Calculated properties

Hole carriers in BaAl2GeS6 [P1] was studied in r2SCAN+SOC, where its Seebeck coefficient at 600 K (doping 1e+18 per cm³) equals 750 μV/K, its Seebeck coefficient at 600 K (doping 1e+19 per cm³) equals 552 μV/K, its Seebeck coefficient at 600 K (doping 1e+20 per cm³) equals 355 μV/K and its Seebeck coefficient at 600 K (doping 1e+21 per cm³) equals 164 μV/K.
Mobile electrons in Pd3P2Se6S2 [P-3m1] was studied in r2SCAN+SOC, where its Seebeck coefficient at 900 K (doping 1e+18 per cm³) equals -684 μV/K, its Seebeck coefficient at 900 K (doping 1e+19 per cm³) equals -488 μV/K, its Seebeck coefficient at 900 K (doping 1e+20 per cm³) equals -297 μV/K and its Seebeck coefficient at 900 K (doping 1e+21 per cm³) equals -131 μV/K.
MgAl2S4 [R-3m] was studied in r2SCAN+rVV10, where its rms displacement at 298 K (Mg, c) equals 0.117 Å, its rms displacement at 298 K (Mg, perpendicular to c) equals 0.102 Å, its rms displacement at 298 K (Al, c) equals 0.100 Å, its rms displacement at 298 K (Al, perpendicular to c) equals 0.090 Å, its rms displacement at 298 K (S, c) equals 0.099 Å and its rms displacement at 298 K (S, perpendicular to c) equals 0.093 Å.
MnRuO4 [I4_1md] was studied in r2SCAN+U, where its volume equals 10.1 Å³/atom.
Holes in Ba2YInO5 [Cmc21] was studied in r2SCAN+SOC (remark: The holes are so heavy that they may hop rather than move in bands, which the calculation assumes), where its Seebeck coefficient at 300 K (doping 1e+18 per cm³) equals 691 μV/K, its Seebeck coefficient at 300 K (doping 1e+19 per cm³) equals 494 μV/K, its Seebeck coefficient at 300 K (doping 1e+20 per cm³) equals 302 μV/K and its Seebeck coefficient at 300 K (doping 1e+21 per cm³) equals 145 μV/K.
MgSiP2 [Pna21] was studied in r²SCAN, where its energy above hull equals 0.0 meV/atom, its cohesive energy equals 3.81 eV/atom and its density equals 2.26 g/cm³. In the lab, MgSiP2 (chalcopyrite, I-42d) shows a density of 2.3 g/cm³ (298 K, X-ray).
Ba2Mn2Sb2O [P6_3/mmc] was studied in r2SCAN+rVV10, where its mean on site force constant (Ba) equals 75 N/m, its mean on site force constant (Mn) equals 112 N/m, its mean on site force constant (Sb) equals 90 N/m and its mean on site force constant (O) equals 131 N/m.
Within r2SCAN+rVV10, CsBiSiS4 [P21/c] is found to have an isochoric specific heat at 298 K of 0.313 J/(g K).
Holes in Na6Be8O11 [P-1] was studied in r2SCAN+SOC, where its Seebeck coefficient at 600 K (doping 1e+18 per cm³) equals 795 μV/K, its Seebeck coefficient at 600 K (doping 1e+19 per cm³) equals 596 μV/K, its Seebeck coefficient at 600 K (doping 1e+20 per cm³) equals 398 μV/K and its Seebeck coefficient at 600 K (doping 1e+21 per cm³) equals 200 μV/K.
ordered Mg0.5Zn0.5S [Pmn2_1] was studied in r²SCAN, where its rms displacement along one axis at 298 K (Mg) equals 0.110 Å, its rms displacement along one axis at 298 K (Zn) equals 0.107 Å and its rms displacement along one axis at 298 K (S) equals 0.098 Å.
Within r²SCAN, LaYO3 [Ibca] is found to have an electronic permittivity of 3.90, an ionic permittivity of 12.2, a refractive index of 1.97, a birefringence of 0.011, a reflectance below the gap of 0.107 and an electronic polarisability of 9.75 Å³ per formula unit.
Ga2Te2Se [Cc] was studied in r²SCAN, where its refractive indices for light polarised (at θ = 85° from z and φ = 180° from x) equals 2.873, its refractive indices for light polarised (along b) equals 2.916 and its refractive indices for light polarised (at θ = 5° from z and φ = 0° from x) equals 3.027.